Relaxed structures from a DFT study of one Ar atom in amorphous SiOₓ with x = 1.5 (modelled as Si44O66)

They can include metastable forms, forms that only their symmetry keeps from distorting, and reference structures, such as a clean host or a free molecule. Many lattices were held, and may come from another functional. Learned potentials proposed many of the starting structures, and made any amorphous part.

A cell of the film with one added Ar (1 Ar, 66 O and 44 Si atoms), relaxed in r2SCAN+rVV10:
111
Lattice="11.8016 -0.0292 0.0445 -0.0291 11.7264 -0.1155 0.044 -0.115 11.9625" pbc="T T T"
Si 2.714 10.79 -0.053
O 5.691 7.79 0.262
O 8.398 2.549 0.436
O 10.658 1.221 0.535
Si 2.447 7.641 0.481
Si 4.558 6.675 0.617
O 10.445 5.012 0.702
O 7.79 5.109 0.723
Si 7.212 3.58 0.811
Si 9.151 5.954 0.987
O 8.886 9.575 1.01
O 6.418 11.43 0.972
Si 11.027 0.926 2.074
Si 2.114 11.529 2.122
O 0.816 0.76 2.155
O 4.803 6.102 2.151
O 9.223 6.482 2.519
Si 9.155 10.111 2.507
Si 6.256 10.987 2.537
O 10.233 11.32 2.49
Si 1.496 7.663 2.642
O 5.365 9.599 2.606
O 11.726 7.201 2.719
O 3.374 0.65 2.897
O 10.57 2.219 2.946
Si 6.682 3.053 2.972
O 7.746 10.647 3.116
O 5.271 2.316 3.2
O 7.925 2.048 3.402
O 2.496 6.593 3.433
Si 10.265 7.356 3.413
O 9.768 8.907 3.412
Si 4.139 6.682 3.541
Si 4.817 0.819 3.622
Si 1.831 9.768 3.641
Si 4.707 8.888 3.925
Si 9.395 2.43 4.041
O 6.707 4.312 4.009
O 3.334 9.686 4.343
Ar 1.798 3.22 4.475
O 9.246 3.999 4.525
O 0.751 10.123 4.808
O 4.649 5.917 4.871
O 10.365 6.813 4.921
O 4.649 0.715 5.231
Si 7.779 4.334 5.201
O 5.735 9.061 5.168
O 11.188 0.477 5.826
Si 9.762 1.224 5.934
O 8.558 0.128 6.027
O 7.779 5.742 5.971
Si 0.315 10.988 6.12
O 7.499 3.162 6.322
Si 4.327 5.686 6.436
Si 10.711 6.585 6.491
O 2.724 5.858 6.587
O 0.071 5.481 6.66
Si 6.076 9.62 6.663
Si 4.3 0.431 6.793
O 4.795 4.181 6.81
O 9.287 9.515 6.894
Si 8.109 10.636 6.891
O 11.375 7.946 7.079
O 4.977 10.756 7.13
O 9.708 2.171 7.285
Si 2.04 0.356 7.406
Si 8.606 5.973 7.382
Si 10.841 9.453 7.432
Si 1.469 5.369 7.501
O 5.092 6.697 7.452
O 1.453 1.895 7.564
O 4.893 1.679 7.686
Si 8.361 3 7.709
Si 4.374 3.192 8.037
Si 6.182 7.737 8.081
O 8.671 4.531 8.187
O 7.686 7.054 8.176
Si 2.045 3.242 8.343
O 7.999 11.229 8.406
O 7.574 2.135 8.831
O 1.488 6.416 8.755
O 2.037 11.386 8.789
O 5.072 3.779 9.391
Si 7.768 0.691 9.572
O 5.855 8.146 9.624
Si 10.971 9.505 9.749
Si 0.656 6.741 10.096
O 0.066 8.23 10.088
O 11.304 5.563 10.251
O 11.707 10.836 10.333
Si 1.394 11.537 10.281
O 9.525 9.302 10.445
O 6.504 0.28 10.493
O 9.111 0.786 10.466
Si 1.892 2.903 10.677
O 10.358 3.099 10.731
O 1.332 1.385 10.796
Si 4.785 3.838 10.985
Si 6.384 8.669 11.091
O 3.398 3.049 11.305
Si 11.213 4.346 11.325
O 1.625 6.644 11.379
Si 9.665 1.856 11.526
O 4.693 5.367 11.486
Si 5.842 10.956 11.457
O 4.244 11.226 11.507
O 0.908 3.834 11.59
Si 8.669 8.588 11.621
O 6.037 3.178 11.749
O 9.227 7.084 11.917
O 2.731 9.04 11.871

A cell of the film with one added Ar (1 Ar, 66 O and 44 Si atoms), relaxed in r2SCAN+rVV10:
111
Lattice="11.8016 -0.0292 0.0445 -0.0291 11.7264 -0.1155 0.044 -0.115 11.9625" pbc="T T T"
Si 2.707 10.818 -0.051
O 5.685 7.818 0.266
O 8.394 2.578 0.438
O 10.654 1.248 0.538
Si 2.442 7.669 0.484
Si 4.553 6.703 0.621
O 10.439 5.04 0.703
O 7.784 5.137 0.725
Si 7.207 3.609 0.813
Si 9.146 5.983 0.988
O 8.882 9.602 1.015
O 6.413 11.457 0.977
Si 11.021 0.955 2.077
Si 2.107 11.556 2.124
O 0.811 0.79 2.16
O 4.797 6.13 2.156
O 9.217 6.511 2.521
Si 9.15 10.139 2.511
Si 6.251 11.015 2.541
O 10.229 11.349 2.494
Si 1.49 7.691 2.645
O 5.36 9.627 2.61
O 11.72 7.227 2.722
O 3.37 0.673 2.898
O 10.562 2.248 2.947
Si 6.676 3.081 2.974
O 7.742 10.675 3.121
O 5.264 2.343 3.196
O 7.919 2.077 3.405
O 2.49 6.621 3.436
Si 10.258 7.384 3.415
O 9.763 8.935 3.416
Si 4.133 6.71 3.545
Si 4.813 0.846 3.624
Si 1.824 9.796 3.644
Si 4.7 8.917 3.929
Si 9.389 2.459 4.044
O 6.698 4.338 4.013
O 3.328 9.715 4.345
Ar 1.89 3.28 4.465
O 9.237 4.028 4.528
O 0.745 10.152 4.812
O 4.641 5.946 4.875
O 10.358 6.84 4.923
O 4.644 0.748 5.233
Si 7.771 4.361 5.205
O 5.728 9.087 5.171
O 11.18 0.504 5.831
Si 9.756 1.255 5.937
O 8.551 0.159 6.031
O 7.77 5.77 5.974
Si 0.308 11.016 6.125
O 7.492 3.19 6.327
Si 4.321 5.715 6.44
Si 10.704 6.613 6.494
O 2.717 5.889 6.592
O 0.064 5.51 6.664
Si 6.069 9.649 6.666
Si 4.293 0.462 6.794
O 4.788 4.21 6.812
O 9.28 9.545 6.898
Si 8.102 10.667 6.894
O 11.366 7.974 7.082
O 4.969 10.785 7.13
O 9.702 2.201 7.289
Si 2.033 0.386 7.409
Si 8.598 6.002 7.384
Si 10.834 9.481 7.436
Si 1.462 5.4 7.505
O 5.086 6.725 7.457
O 1.446 1.924 7.569
O 4.886 1.708 7.689
Si 8.355 3.029 7.713
Si 4.368 3.221 8.04
Si 6.176 7.767 8.084
O 8.662 4.561 8.19
O 7.679 7.084 8.178
Si 2.04 3.272 8.346
O 7.99 11.258 8.409
O 7.568 2.164 8.836
O 1.481 6.448 8.757
O 2.035 11.414 8.791
O 5.065 3.81 9.394
Si 7.763 0.719 9.576
O 5.849 8.174 9.627
Si 10.964 9.534 9.752
Si 0.65 6.77 10.099
O 0.058 8.259 10.094
O 11.299 5.59 10.253
O 11.703 10.865 10.334
Si 1.39 11.566 10.282
O 9.519 9.334 10.45
O 6.499 0.309 10.498
O 9.107 0.813 10.469
Si 1.888 2.932 10.68
O 10.355 3.125 10.733
O 1.327 1.414 10.797
Si 4.78 3.866 10.988
Si 6.378 8.697 11.095
O 3.394 3.076 11.309
Si 11.208 4.374 11.327
O 1.62 6.672 11.382
Si 9.661 1.884 11.528
O 4.688 5.395 11.491
Si 5.836 10.984 11.462
O 4.239 11.255 11.513
O 0.904 3.863 11.594
Si 8.664 8.618 11.625
O 6.034 3.206 11.751
O 9.222 7.113 11.918
O 2.726 9.068 11.874

A cell of the film with one added Ar (1 Ar, 66 O and 44 Si atoms), relaxed in r2SCAN+rVV10:
111
Lattice="11.8016 -0.0292 0.0445 -0.0291 11.7264 -0.1155 0.044 -0.115 11.9625" pbc="T T T"
Si 2.7 10.776 -0.078
O 5.68 7.769 0.237
O 8.376 2.529 0.402
O 10.633 1.199 0.514
Si 2.429 7.625 0.459
Si 4.542 6.66 0.595
O 10.421 4.984 0.687
O 7.768 5.09 0.701
Si 7.193 3.56 0.786
O 6.404 11.41 0.946
Si 9.131 5.931 0.97
O 8.871 9.556 0.987
Si 11.011 0.906 2.05
O 0.802 0.749 2.124
O 4.786 6.087 2.13
Si 2.099 11.519 2.093
O 9.204 6.459 2.503
Si 9.143 10.09 2.484
Si 6.245 10.966 2.51
O 10.228 11.295 2.467
Si 1.478 7.645 2.619
O 5.369 9.57 2.577
O 11.709 7.18 2.7
O 3.352 0.637 2.887
O 10.553 2.196 2.924
Si 6.671 3.029 2.946
O 7.737 10.635 3.092
O 5.26 2.291 3.165
O 7.912 2.025 3.38
O 2.481 6.58 3.415
Si 10.247 7.334 3.393
O 9.75 8.885 3.39
Si 4.123 6.665 3.521
Si 4.803 0.798 3.598
Si 1.815 9.756 3.604
Si 4.696 8.872 3.895
Si 9.381 2.406 4.021
O 6.69 4.286 3.987
O 3.326 9.683 4.288
O 9.229 3.974 4.505
O 0.744 10.109 4.779
O 4.632 5.899 4.85
O 10.348 6.79 4.901
O 5.711 9.046 5.147
O 4.649 0.706 5.21
Si 7.762 4.307 5.179
O 11.171 0.442 5.817
Si 9.75 1.198 5.913
O 8.542 0.105 6.006
O 7.758 5.714 5.951
Si 0.313 10.961 6.102
O 7.483 3.134 6.298
Si 4.315 5.649 6.412
Si 10.692 6.549 6.47
O 0.054 5.444 6.634
O 2.708 5.799 6.564
Si 6.077 9.595 6.639
Si 4.308 0.417 6.772
O 4.787 4.146 6.781
O 9.293 9.49 6.859
Si 8.11 10.604 6.866
O 11.355 7.903 7.072
O 5.021 10.766 7.113
O 9.695 2.147 7.262
Si 2.04 0.346 7.372
Si 8.587 5.943 7.36
O 5.083 6.654 7.434
Ar 2.674 8.783 7.375
Si 10.841 9.42 7.408
O 1.456 1.89 7.48
Si 1.448 5.319 7.478
O 4.885 1.663 7.675
Si 8.344 2.972 7.684
Si 4.363 3.173 8.021
Si 6.167 7.707 8.056
O 8.647 4.502 8.168
O 7.673 7.03 8.153
Si 2.033 3.209 8.315
O 8.002 11.193 8.383
O 1.467 6.348 8.745
O 7.558 2.101 8.802
O 2.035 11.448 8.783
O 5.06 3.77 9.37
Si 7.761 0.658 9.543
O 5.838 8.122 9.597
Si 10.968 9.483 9.722
O 0.076 8.213 10.049
Si 0.638 6.713 10.076
O 11.264 5.559 10.242
O 11.7 10.818 10.3
Si 1.377 11.54 10.269
O 9.102 0.762 10.439
O 9.527 9.272 10.427
O 6.495 0.25 10.463
Si 1.868 2.885 10.655
O 10.344 3.078 10.708
O 1.293 1.378 10.815
Si 4.765 3.823 10.963
Si 6.373 8.645 11.064
O 3.377 3.034 11.274
Si 11.189 4.332 11.305
O 1.609 6.624 11.359
Si 5.831 10.93 11.431
Si 9.647 1.836 11.5
O 4.672 5.351 11.466
O 4.234 11.2 11.476
O 0.892 3.838 11.555
Si 8.66 8.566 11.599
O 6.013 3.159 11.731
O 2.706 9.026 11.849
O 9.213 7.062 11.901

A cell of the film with one added Ar (1 Ar, 66 O and 44 Si atoms), relaxed in r2SCAN+rVV10:
111
Lattice="12.3259 -0.014 -0.1018 -0.0141 12.1169 -0.0918 -0.1019 -0.0921 11.9295" pbc="T T T"
Si 10.471 4.597 -0.074
O 10.601 8.167 -0.13
O 0.144 1.226 -0.004
O 4.181 2.409 0.107
O 3.396 9.712 0.46
O 11.33 3.429 0.604
Si 3.282 3.653 0.652
Si 6.35 11.124 0.749
Si 8.7 5.593 1.075
Si 12.125 2.138 1.175
Si 8.498 10.28 1.155
O 8.823 1.944 1.337
Si 7.442 2.829 1.363
O 4.297 4.67 1.444
O 0.132 7.04 1.406
Si 5.694 7.481 1.363
Si 4.727 9.594 1.414
O 7.77 4.38 1.697
O 9.426 11.509 1.706
O 6.179 0.217 1.942
O 2.642 6.698 2.081
O 11.201 1.294 2.211
Si 1.609 3.255 2.241
Si 9.628 0.917 2.33
Si 4.142 6.055 2.325
O 8.886 6.677 2.29
O 8.313 9.236 2.423
O 0.952 4.741 2.519
Si 1.104 6.349 2.479
Si 7.689 7.746 2.639
Si 6.197 1.557 2.828
O 4.332 9.982 2.956
O 4.666 1.909 3.173
O 2.278 2.762 3.662
O 0.682 6.938 3.923
O 7.039 1.26 4.206
O 7.242 7.543 4.179
O 2.282 8.975 4.237
Si 3.749 2.568 4.326
Si 8.67 1.389 4.417
Si 3.672 9.771 4.404
Si 4.478 5.579 4.612
O 8.958 2.974 4.71
O 4.429 3.94 4.817
Si 1.41 7.863 5.042
Ar -0.057 11.857 4.967
O 3.331 11.175 5.112
Si 6.604 6.439 5.198
O 4.707 8.915 5.321
O 7.662 5.236 5.384
O 3.712 1.611 5.608
O 9.102 0.494 5.699
Si 8.649 4.056 5.892
O 0.304 8.632 5.959
Si 2.908 6.491 6.174
Si 3.576 0.182 6.328
O 10.091 4.738 6.261
O 6.362 7.284 6.584
Si 5.09 8.275 6.782
O 2.142 5.218 6.856
O 7.384 11.167 6.995
O 4.885 11.938 7.082
Si 8.608 0.124 7.198
O 10.965 7.114 7.193
O 2.306 0.324 7.339
O 3.792 7.406 7.254
Si 12.072 8.282 7.338
Si 10.709 5.554 7.519
O 1.331 2.822 7.724
Si 7.684 3.065 7.824
O 5.47 9.461 7.799
Si 5.987 10.998 7.789
O 8.114 1.487 7.939
O 6.039 3.173 7.898
O 9.799 11.597 7.945
Si 1.328 4.428 8.039
O 12.102 4.871 7.969
O 11.469 9.591 8.043
O 1 7.734 8.312
Si 2.165 1.583 8.359
O 3.672 2.111 8.633
O 9.61 5.502 8.695
Si 10.655 10.664 8.935
Si 4.878 3.134 9.046
O 4.212 4.611 9.242
O 6.284 11.463 9.307
Si 8.579 4.492 9.457
O 1.447 1.102 9.715
Si 2.727 5 9.825
Si 1.696 7.845 9.769
O 11.666 11.613 9.752
O 2.514 9.224 9.883
O 7.38 5.456 10.026
O 2.69 6.607 10.018
O 9.695 9.884 9.979
O 3.936 11.337 10.439
Si 0.574 0.202 10.734
O 9.458 3.833 10.668
Si 5.467 11.893 10.653
O 8.088 7.954 10.78
O 0.527 7.823 10.881
Si 5.385 2.096 11.044
Si 2.814 10.334 11.02
O 11.369 5.631 11.202
Si 7.401 6.537 11.249
O 2.506 4.301 11.284
Si 9.268 8.983 11.259
O 1.472 11.171 11.316
O 5.875 6.889 11.719
Si 11.783 7.108 11.746
O 6.729 2.663 11.783

A cell of the film with one added Ar (1 Ar, 66 O and 44 Si atoms), relaxed in r2SCAN+rVV10:
111
Lattice="12.3259 -0.014 -0.1018 -0.0141 12.1169 -0.0918 -0.1019 -0.0921 11.9295" pbc="T T T"
Si 10.469 4.593 -0.076
O 10.601 8.157 -0.133
O 0.147 1.217 0.006
O 4.177 2.407 0.108
O 3.394 9.716 0.46
O 11.332 3.426 0.601
Si 3.278 3.651 0.653
Si 6.351 11.122 0.747
Si 8.7 5.593 1.075
Si 12.126 2.135 1.179
Si 8.499 10.281 1.156
O 8.827 1.956 1.338
Si 7.44 2.833 1.366
O 4.293 4.671 1.443
O 0.12 7.013 1.407
Si 5.691 7.483 1.364
Si 4.724 9.598 1.415
O 7.764 4.385 1.697
O 9.411 11.52 1.707
O 6.188 0.218 1.939
O 2.636 6.697 2.082
O 11.2 1.296 2.219
Si 1.609 3.25 2.247
Ar 0.152 10.271 2.151
Si 9.625 0.925 2.332
Si 4.137 6.056 2.324
O 8.886 6.679 2.289
O 8.316 9.237 2.426
O 0.957 4.735 2.541
Si 1.1 6.344 2.486
Si 7.69 7.748 2.639
Si 6.201 1.553 2.83
O 4.33 9.989 2.956
O 4.67 1.902 3.176
O 2.282 2.749 3.662
O 0.677 6.947 3.924
O 7.042 1.255 4.21
O 7.241 7.545 4.178
O 2.3 8.96 4.246
Si 3.753 2.564 4.328
Si 8.672 1.389 4.419
Si 3.678 9.775 4.408
Si 4.478 5.579 4.61
O 8.957 2.974 4.713
O 4.43 3.939 4.812
Si 1.412 7.861 5.048
O 3.319 11.178 5.109
Si 6.603 6.44 5.196
O 4.723 8.932 5.327
O 7.661 5.236 5.378
O 3.719 1.612 5.613
O 9.115 0.492 5.697
Si 8.647 4.058 5.892
O 0.311 8.639 5.964
Si 2.911 6.49 6.175
Si 3.568 0.182 6.328
O 10.088 4.742 6.26
O 6.364 7.283 6.583
Si 5.097 8.279 6.784
O 2.149 5.217 6.859
O 7.378 11.177 6.984
O 4.872 11.927 7.086
Si 8.61 0.125 7.194
O 10.965 7.118 7.189
O 3.795 7.412 7.249
O 2.292 0.328 7.332
Si 12.073 8.284 7.341
Si 10.709 5.558 7.517
O 1.328 2.826 7.719
Si 7.684 3.067 7.824
O 5.481 9.458 7.807
Si 5.987 10.999 7.789
O 8.121 1.491 7.933
O 6.038 3.168 7.901
O 9.791 11.591 7.948
Si 1.327 4.43 8.039
O 12.102 4.876 7.965
O 11.47 9.591 8.049
O 0.996 7.73 8.318
Si 2.159 1.585 8.355
O 3.669 2.107 8.63
O 9.612 5.503 8.695
Si 10.653 10.664 8.938
Si 4.875 3.127 9.046
O 4.21 4.605 9.245
O 6.291 11.472 9.303
Si 8.579 4.494 9.457
O 1.438 1.114 9.714
Si 2.725 4.996 9.826
Si 1.697 7.84 9.773
O 11.661 11.619 9.752
O 2.518 9.217 9.883
O 7.381 5.46 10.025
O 2.693 6.603 10.017
O 9.697 9.883 9.984
O 3.944 11.329 10.432
Si 0.573 0.205 10.732
O 9.454 3.83 10.668
Si 5.472 11.892 10.651
O 8.087 7.958 10.784
O 0.535 7.816 10.892
Si 5.382 2.093 11.047
Si 2.818 10.332 11.013
O 11.366 5.624 11.193
Si 7.401 6.54 11.249
O 2.501 4.297 11.284
Si 9.271 8.981 11.264
O 1.479 11.174 11.298
O 5.874 6.891 11.721
Si 11.782 7.098 11.745
O 6.724 2.663 11.787

A cell of the film with one added Ar (1 Ar, 66 O and 44 Si atoms), relaxed in r2SCAN+rVV10:
111
Lattice="12.3259 -0.014 -0.1018 -0.0141 12.1169 -0.0918 -0.1019 -0.0921 11.9295" pbc="T T T"
Si 10.472 4.602 -0.079
O 10.605 8.177 -0.127
O 0.141 1.211 0.006
O 4.175 2.401 0.106
O 3.393 9.725 0.467
O 11.334 3.429 0.584
Si 3.279 3.646 0.654
Si 6.351 11.125 0.753
Si 8.7 5.592 1.074
Si 12.121 2.14 1.174
Si 8.499 10.282 1.157
O 8.807 1.94 1.325
Si 7.431 2.833 1.359
O 4.297 4.665 1.443
O 0.136 7.05 1.411
Si 5.692 7.479 1.363
Si 4.728 9.595 1.416
O 7.77 4.381 1.697
O 9.43 11.512 1.704
O 6.179 0.218 1.946
O 2.644 6.694 2.085
O 11.183 1.318 2.217
Si 1.603 3.257 2.243
Si 9.615 0.923 2.325
Si 4.143 6.049 2.327
O 8.886 6.678 2.288
O 8.314 9.236 2.425
O 0.945 4.744 2.516
Si 1.104 6.351 2.482
Si 7.689 7.748 2.639
Ar 1.471 11.656 2.561
Si 6.189 1.56 2.827
O 4.346 9.976 2.964
O 4.656 1.907 3.168
O 2.274 2.776 3.668
O 0.686 6.938 3.928
O 7.029 1.27 4.209
O 7.241 7.542 4.179
O 2.304 8.955 4.241
Si 3.745 2.564 4.328
Si 8.662 1.39 4.413
Si 3.691 9.756 4.413
Si 4.481 5.571 4.615
O 8.96 2.971 4.71
O 4.434 3.931 4.824
Si 1.418 7.857 5.05
O 3.347 11.149 5.138
Si 6.607 6.436 5.198
O 4.729 8.895 5.322
O 7.668 5.233 5.374
O 3.708 1.596 5.601
O 9.102 0.488 5.689
Si 8.652 4.055 5.889
O 0.317 8.641 5.962
Si 2.913 6.484 6.179
Si 3.573 0.175 6.337
O 10.094 4.737 6.258
O 6.373 7.273 6.592
Si 5.101 8.264 6.788
O 2.144 5.213 6.861
O 7.375 11.174 6.986
O 4.875 11.942 7.109
Si 8.605 0.123 7.189
O 10.972 7.116 7.183
O 2.291 0.324 7.334
O 3.801 7.398 7.258
Si 12.077 8.285 7.338
Si 10.71 5.557 7.513
O 1.321 2.821 7.717
Si 7.683 3.067 7.82
O 5.475 9.457 7.8
Si 5.986 10.997 7.795
O 8.118 1.489 7.93
O 6.037 3.169 7.898
O 9.791 11.589 7.938
Si 1.324 4.425 8.04
O 12.1 4.874 7.972
O 11.469 9.589 8.047
O 1.002 7.735 8.316
Si 2.155 1.583 8.354
O 3.664 2.111 8.623
O 9.606 5.511 8.685
Si 10.65 10.664 8.932
Si 4.872 3.128 9.042
O 4.208 4.605 9.243
O 6.295 11.454 9.313
Si 8.578 4.499 9.45
O 1.438 1.113 9.716
O 11.656 11.623 9.745
Si 2.722 4.991 9.827
Si 1.7 7.842 9.772
O 2.534 9.211 9.886
O 7.379 5.461 10.021
O 2.685 6.598 10.022
O 9.692 9.887 9.979
O 3.941 11.335 10.437
Si 0.568 0.203 10.729
O 9.459 3.843 10.66
Si 5.473 11.89 10.655
O 8.091 7.955 10.783
O 0.532 7.831 10.886
Si 5.379 2.094 11.041
Si 2.819 10.332 11.015
O 11.37 5.641 11.205
Si 7.401 6.538 11.248
O 2.502 4.292 11.285
Si 9.268 8.986 11.261
O 1.468 11.162 11.287
O 5.875 6.889 11.72
Si 11.787 7.117 11.75
O 6.716 2.676 11.78

A cell of the film with one added Ar (1 Ar, 66 O and 44 Si atoms), relaxed in r2SCAN+rVV10:
111
Lattice="12.3259 -0.014 -0.1018 -0.0141 12.1169 -0.0918 -0.1019 -0.0921 11.9295" pbc="T T T"
Si 10.465 4.605 -0.072
O 10.611 8.184 -0.136
O 0.131 1.23 -0.007
O 4.174 2.415 0.104
O 3.391 9.717 0.464
O 11.323 3.436 0.606
Si 3.275 3.659 0.647
Si 6.347 11.129 0.746
Si 8.694 5.598 1.076
Si 12.116 2.142 1.173
Si 8.493 10.284 1.152
O 8.814 1.956 1.342
Si 7.432 2.84 1.371
O 4.292 4.673 1.443
O 0.122 7.048 1.419
Si 5.689 7.487 1.363
Si 4.723 9.603 1.419
O 7.761 4.391 1.703
O 9.414 11.517 1.702
O 6.191 0.223 1.941
O 2.635 6.696 2.086
O 11.191 1.295 2.204
Si 1.6 3.261 2.237
Si 9.618 0.922 2.329
Si 4.137 6.058 2.324
O 8.884 6.686 2.288
O 8.306 9.241 2.421
O 0.939 4.743 2.518
Si 1.095 6.351 2.486
Si 7.685 7.752 2.638
Si 6.19 1.559 2.832
O 4.331 9.999 2.96
O 4.657 1.893 3.179
O 2.276 2.773 3.655
O 0.678 6.936 3.933
O 7.033 1.267 4.21
O 7.238 7.546 4.177
O 2.285 8.967 4.225
Si 3.741 2.566 4.326
Si 8.664 1.39 4.416
Si 3.666 9.776 4.405
Si 4.48 5.575 4.61
O 8.959 2.974 4.71
O 4.432 3.935 4.813
Si 1.413 7.865 5.045
O 3.308 11.172 5.12
Si 6.605 6.44 5.197
Ar -0.023 0.736 5.277
O 4.704 8.921 5.322
O 7.667 5.24 5.383
O 3.684 1.612 5.61
O 9.092 0.49 5.696
Si 8.652 4.057 5.889
O 0.319 8.646 5.965
Si 2.911 6.49 6.172
Si 3.57 0.181 6.331
O 10.096 4.736 6.256
O 6.361 7.288 6.581
Si 5.089 8.278 6.781
O 2.144 5.216 6.851
O 7.391 11.162 7.005
O 4.896 11.94 7.06
Si 8.608 0.125 7.198
O 10.976 7.112 7.177
O 3.793 7.405 7.253
Si 12.076 8.285 7.338
O 2.32 0.315 7.367
Si 10.715 5.554 7.512
O 1.342 2.822 7.732
Si 7.689 3.07 7.823
O 5.466 9.464 7.8
Si 5.986 11 7.787
O 8.116 1.491 7.937
O 6.044 3.181 7.898
O 9.806 11.606 7.941
Si 1.333 4.429 8.038
O 12.105 4.867 7.967
O 11.461 9.586 8.045
O 0.996 7.735 8.322
Si 2.177 1.584 8.373
O 3.685 2.114 8.636
O 9.615 5.509 8.688
Si 10.658 10.671 8.932
Si 4.886 3.142 9.047
O 4.216 4.618 9.24
O 6.27 11.473 9.304
Si 8.583 4.502 9.453
O 1.459 1.115 9.733
O 11.678 11.62 9.738
Si 2.732 5.009 9.821
Si 1.701 7.85 9.774
O 2.511 9.233 9.886
O 7.383 5.466 10.021
O 2.703 6.617 10.013
O 9.694 9.903 9.983
O 3.927 11.349 10.447
Si 0.575 0.208 10.737
O 9.458 3.842 10.665
Si 5.46 11.902 10.653
O 8.097 7.959 10.777
O 0.544 7.818 10.897
Si 5.383 2.104 11.046
Si 2.808 10.341 11.025
O 11.365 5.64 11.21
Si 7.402 6.546 11.246
O 2.504 4.31 11.278
Si 9.271 8.993 11.258
O 1.465 11.175 11.326
O 5.876 6.905 11.716
O 6.722 2.674 11.79
Si 11.785 7.116 11.754

A cell of the film with one added Ar (1 Ar, 66 O and 44 Si atoms), relaxed in r2SCAN+rVV10:
111
Lattice="12.3259 -0.014 -0.1018 -0.0141 12.1169 -0.0918 -0.1019 -0.0921 11.9295" pbc="T T T"
Si 10.478 4.567 -0.085
O 4.187 2.382 0.102
O 3.397 9.695 0.457
O 11.326 3.396 0.602
Si 3.282 3.623 0.645
Si 6.357 11.097 0.731
Si 8.703 5.557 1.06
Si 8.502 10.251 1.129
Si 12.128 2.107 1.171
O 8.83 1.902 1.32
Si 7.451 2.791 1.349
Si 5.685 7.445 1.337
O 4.293 4.641 1.441
O 0.109 7.003 1.425
Si 4.735 9.566 1.4
O 7.781 4.341 1.684
O 9.428 11.47 1.707
O 6.198 0.176 1.942
O 2.631 6.666 2.074
O 11.209 1.253 2.204
Si 1.609 3.225 2.237
Si 9.633 0.88 2.321
Si 4.134 6.03 2.315
O 8.885 6.643 2.274
O 8.293 9.194 2.381
O 0.95 4.708 2.528
Si 1.095 6.317 2.489
Si 7.677 7.706 2.607
Si 6.207 1.522 2.818
O 4.353 9.95 2.946
O 4.675 1.871 3.16
O 2.288 2.727 3.65
O 0.687 6.909 3.936
O 7.223 7.51 4.146
O 7.049 1.239 4.2
O 2.305 8.932 4.218
Si 3.76 2.535 4.312
Si 8.68 1.372 4.406
Si 3.684 9.745 4.392
Si 4.486 5.548 4.601
O 8.969 2.958 4.689
O 4.44 3.908 4.797
Si 1.437 7.832 5.044
O 3.321 11.152 5.085
Si 6.608 6.41 5.18
Ar 9.677 9.395 5.183
O 4.718 8.906 5.324
O 7.674 5.214 5.367
O 3.725 1.583 5.598
O 9.12 0.491 5.695
Si 8.66 4.034 5.876
O 0.36 8.616 5.981
O 10.099 4.719 6.249
Si 2.929 6.46 6.171
Si 3.57 0.151 6.309
O 6.38 7.262 6.564
Si 5.109 8.252 6.776
O 2.156 5.191 6.851
O 7.383 11.167 6.979
O 4.871 11.89 7.068
Si 8.622 0.105 7.189
O 10.992 7.09 7.178
O 3.816 7.377 7.249
O 2.295 0.301 7.313
Si 12.1 8.253 7.347
Si 10.723 5.532 7.506
O 1.342 2.8 7.719
Si 7.7 3.041 7.812
O 5.5 9.43 7.798
Si 5.991 10.976 7.778
O 8.144 1.468 7.941
O 6.053 3.135 7.889
O 9.809 11.557 7.925
Si 1.338 4.405 8.033
O 12.11 4.841 7.959
O 11.499 9.56 8.059
Si 2.17 1.552 8.344
O 1.009 7.685 8.334
O 3.683 2.069 8.616
O 9.623 5.487 8.683
Si 10.663 10.635 8.926
Si 4.886 3.095 9.032
O 4.22 4.572 9.226
O 6.283 11.45 9.293
Si 8.594 4.471 9.44
O 1.452 1.069 9.7
O 11.657 11.597 9.75
Si 2.741 4.971 9.816
Si 1.719 7.808 9.781
O 2.527 9.193 9.88
O 7.389 5.428 10.008
O 2.726 6.577 10.017
O 9.693 9.854 9.96
O 3.935 11.314 10.431
O 9.471 3.808 10.65
Si 5.466 11.871 10.642
Si 0.576 0.177 10.723
O 8.094 7.922 10.775
O 0.57 7.777 10.913
Si 5.388 2.068 11.035
Si 2.816 10.309 11.012
O 11.385 5.598 11.199
Si 7.403 6.504 11.235
Si 9.278 8.952 11.242
O 2.512 4.268 11.272
O 1.469 11.14 11.301
O 5.872 6.853 11.694
O 6.736 2.631 11.769
Si 11.795 7.074 11.751
O 10.515 8.047 11.771
O 0.054 1.112 11.917
